{"formula": "ordered CdS₀.₅Te₀.₅", "sg": "P4̄m2", "xc": "TASK", "computed lowest direct bandgap [eV]": 1.789}